Computed values

1. Zr3CuAl3Ge2 in P-62m, neutral Al vacancy, 27-atom cell: rev-vdW-DF2 electronic density of states near the Fermi level (within about 0.4 eV) 0.526 states/eV per atom
2. Ti<sub>3</sub>Sn in #221, Na at the Sn position, 1 in 8: r2SCAN meta-GGA electronic density of states near the Fermi level (within about 0.4 eV) 1.274 states/eV per atom
3. MoMnAs, (110) surface slab, about 8 Å thick (on the ordered crystal's own axes), with Ti for the outermost Mn: PBEsol+DMFT maximum PM-phase persistent d-shell moment 0.159 μ_B, largest instantaneous d-electron local moment 1.869 μ_B, quasiparticle mass enhancement factor m*/m<sub>b</sub> 1.167
4. PdCu<sub>5</sub>(100) surface in #65, 7.3 Å film: optB88-vdW work function 4.78 eV